Crystal & Case & Functional & Remark & Result \\
\hline
aqueous-phase ligand exchange [Ga(HO₂)(H₂O)₅]²⁺ + HO₂⁻ → [Ga(HO₂)₂(H₂O)₄]⁺ + H₂O & ligand, in any protonation state: peroxide & ωB97M-V/C-PCM//B3LYP-D4 with no outer waters & the same calculation in ωB97M-V/SMD missed its lab check & log10 of the binding constant at 25 °C 26.5 \\
the aqueous equilibrium [Cu(C3H2O4)(H2O)3] + C3H2O4²⁻ ⇌ [Cu(C3H2O4)2(H2O)]²⁻ + 2 H2O & ligand, in any protonation state: malonate & LC-ωPBE-D3(BJ)/SMD//B3LYP-D4 with no outer waters & the same calculation in ωB97M-V/SMD missed its lab check; the method's mean absolute error on like measurements is 8.8 log units & log10 of the binding constant at 25 °C 13.0 \\
the aqueous equilibrium [Pd(H2O)4]²⁺ + C3H4N2 ⇌ [Pd(C3H4N2)(H2O)3]²⁺ + H2O & ligand, in any protonation state: pyrazole & r2SCAN-D4/SMD//B3LYP-D4 with 12 explicit outer waters & the same calculation in ωB97M-V/SMD missed its lab check; the method's mean absolute error on like measurements is 1.9 log units; a structure keeps a stray imaginary mode & log10 of the binding constant at 25 °C 9.6 \\
the aqueous equilibrium [Cr(H2O)6]³⁺ + C3H3N2⁻ ⇌ [Cr(C3H4N2)(OH)(H2O)4]²⁺ + H2O & ligand, in any protonation state: imidazole & PBE0-D3(BJ)/SMD//B3LYP-D4 with no outer waters & the same calculation in ωB97M-V/SMD missed its lab check; the method's mean absolute error on like measurements is 8.8 log units & log10 of the binding constant at 25 °C 28.9 \\
reaction [Zn(H₂O)₆]²⁺ + SO₃²⁻ ⇌ [Zn(SO₃)(H₂O)₅] + H₂O in aqueous solution & ligand, in any protonation state: sulfite & ωB97M-V/SMD//B3LYP-D4 with 12 explicit outer waters & this method missed its lab check; the method's mean absolute error on like measurements is 1.8 log units & log10 of the binding constant at 25 °C 5.9; standard Gibbs energy of reaction at 25 °C -33.5 kJ/mol \\
the aqueous equilibrium [Fe(H2O)6]²⁺ + H3SiO4⁻ ⇌ [Fe(H3SiO4)(H2O)5]⁺ + H2O & ligand, in any protonation state: silicate & r2SCAN-D4/SMD//B3LYP-D4 with no outer waters & the same calculation in ωB97M-V/SMD missed its lab check; the method's mean absolute error on like measurements is 8.8 log units & log10 of the binding constant at 25 °C 11.9 \\
formation of [LaF₄(H₂O)₃]⁻ from [LaF₃(H₂O)₅] and F⁻ in aqueous solution with release of 2 H₂O & - & ωB97M-V/SMD//B3LYP-D4 with 12 explicit outer waters & this method missed its lab check; the method's mean absolute error on like measurements is 1.8 log units & log10 of the binding constant at 25 °C -2.0; standard Gibbs energy of reaction at 25 °C 11.5 kJ/mol \\
aqueous equilibrium [Au(H2O)2]⁺ + S2O3²⁻ ⇌ [Au(S2O3)(H2O)]⁻ + H2O & ligand, in any protonation state: thiosulfate & DLPNO-CCSD(T)/CBS//B3LYP-D4 plus ωB97M-V/SMD solvation with no outer waters & the same calculation in ωB97M-V/SMD missed its lab check; the method's mean absolute error on like measurements is 9.5 log units & log10 of the binding constant at 25 °C 28.8 \\
aqueous-phase displacement of H₂O from the [VCl(H₂O)₅]²⁺ ion by Cl⁻ to form [VCl₂(H₂O)₄]⁺ & - & PBE0-D3(BJ)/SMD//B3LYP-D4 with 12 explicit outer waters & the same calculation in ωB97M-V/SMD missed its lab check; the method's mean absolute error on like measurements is 2.2 log units & log10 of the binding constant at 25 °C -2.2 \\
reaction [In(H₂O)₆]³⁺ + C₂H₂N₃⁻ ⇌ [In(C₂H₃N₃)(OH)(H₂O)₄]²⁺ + H₂O in aqueous solution & ligand, in any protonation state: 1,2,4-triazole & LC-ωPBE-D3(BJ)/SMD//B3LYP-D4 with no outer waters & the same calculation in ωB97M-V/SMD missed its lab check; the method's mean absolute error on like measurements is 8.8 log units & log10 of the binding constant at 25 °C 18.3 \\
ligand-exchange equilibrium [Ru(H₂O)₆]³⁺ + C₄H₂O₄²⁻ ⇄ [Ru(C₄H₃O₄)(OH)(H₂O)₄]⁺ + H₂O in aqueous medium & ligand, in any protonation state: maleate & ωB97M-V/SMD//B3LYP-D4 with no outer waters & this method missed its lab check; the method's mean absolute error on like measurements is 8.1 log units & log10 of the binding constant at 25 °C 24.6; standard Gibbs energy of reaction at 25 °C -140.4 kJ/mol \\
the aqueous equilibrium [In(H2O)6]³⁺ + H2NSO3⁻ ⇌ [In(H2NSO3)(H2O)5]²⁺ + H2O & ligand, in any protonation state: sulfamate & r2SCAN-D4/SMD//B3LYP-D4 with no outer waters & the same calculation in ωB97M-V/SMD missed its lab check; the method's mean absolute error on like measurements is 8.8 log units & log10 of the binding constant at 25 °C 4.5 \\